Calculated properties

compound; symmetry; case; functional; remark; result
MAX-phase AlHf2C; -; (10-10) surface, d_slab = 5.6 Å; PBEsol; -; DOS within ~0.2 eV of EF 0.794 states/eV per atom
rhombohedral Sb2STe2; R-3m, no. 166; atomically thin sheet, 1-layer slab; LDA; -; formation energy -0.2 eV atom⁻¹
double perovskite RhZnLa2O6; -; (010) surface, d_slab = 11.3 Å; HSE06; -; max. atomic spin moment ms 0.604 Bohr magnetons
tetragonal MgBaPF; P4/nmm, no. 129; (100) surface, d_slab = 8.6 Å; HSE06; -; "mean distance to the closest neighbouring atom 2.523 angstrom; slab thickness d between the centres of the outermost atoms 6.469 angstrom; separation of the closest pair of atoms 2.444 angstrom"
CaHgSn; P63mc; -; BEEF-vdW; doubtful: it includes the strain energy of another functional's geometry; formation energy -0.4 eV atom⁻¹
rhombohedral ordered Ga0.8Al0.2P; R3m, no. 160; (11-20) surface, d_slab = 3.8 Å; r²SCAN; -; electron affinity χ 3.7 eV
monoclinic CuIr5MoW5; Pm, no. 6; -; r²SCAN; -; "length of lattice vector a 5.559 angstrom; unit-cell edge length b 4.436 angstrom; cell length c 7.294 angstrom"
Sn4GeSi7; P1; Ga substituting for Sn (site 2 of 4), 1 in 12; r²SCAN; -; "length of lattice vector a 4.035 angstrom; unit-cell edge length b 8.250 angstrom; cell length c 9.273 angstrom; average distance from the dopant site to its 4 nearest neighbors 2.557 angstrom; per-atom volume change ΔV/V0 -1.361 %"